* IGZO [#10], osmium incorporated on the gallium sublattice, Ga and Zn ordered in rows, charge +2, spin 1/2, about Cs symmetry, nucleus: In with 6 O at 2.13 to 2.26 Å, 3.68 Å from the atom with the most spin, mean of 2 alike: HSE06 hybrid DFT (remark: the isotropic part lacks core polarization) isotropic part of the ¹¹⁵In hyperfine interaction 16.9 MHz, ¹¹⁵In anisotropic HF coupling A_aniso (A∥ = A_iso + 2A_aniso) 2.77 MHz
* bixbyite In2O3 [Ia-3], Sc on In's site, charge +1, spin 1/2, on the In site with 6 O at a mean 2.19 Å, about C1 symmetry, nucleus: In with 6 O at 2.14 to 2.35 Å, 2.35 Å from the atom with the most spin, mean of 2 alike: HSE06 hybrid DFT (remark: the isotropic part lacks core polarization) isotropic part of the ¹¹⁵In hyperfine interaction -47.1 MHz, ¹¹⁵In anisotropic HF coupling A_aniso (A∥ = A_iso + 2A_aniso) 1.13 MHz
* indium phosphide, missing indium atom, charge 0, spin 1/2, about Cs symmetry, nucleus: In with 4 P at 2.55 to 2.56 Å, 4.33 Å from the atom with the most spin: HSE06 hybrid DFT (remark: a lower, rearranged state exists; the state is in doubt; the isotropic part lacks core polarization) isotropic part of the ¹¹⁵In hyperfine interaction 147 MHz, ¹¹⁵In anisotropic HF coupling A_aniso (A∥ = A_iso + 2A_aniso) 6.11 MHz
* silicon, gallium-indium pair (Ga_Si–In_Si), charge -1, spin 1/2, about C3v symmetry, nucleus: In with 3 Si at 2.52 Å and 1 Ga at 2.68 Å, part of the defect, 2.68 Å from the atom with the most spin: PBEsol on HSE06 geometries (remark: the isotropic part lacks core polarization) isotropic part of the ¹¹⁵In hyperfine interaction 107 MHz, ¹¹⁵In anisotropic HF coupling A_aniso (A∥ = A_iso + 2A_aniso) 108 MHz